a-InGaZnO₄ (cooling rate 3 K/ps), In atom (bonded to 5 O; 3.72 Å from the defect) at interstitial H (charge -1; as H on metal; nearest metals Zn at 1.6 Å, Zn at 1.8 Å, Ga at 2.8 Å, Ga at 3.0 Å and In at 3.1 Å) | HSE06 on r2SCAN geometries (remark: such values missed their lab check, which had only other elements; a learned potential made the glass; usually not the lowest form at this charge) | quadrupole coupling C_Q of ¹¹⁵In: 440 MHz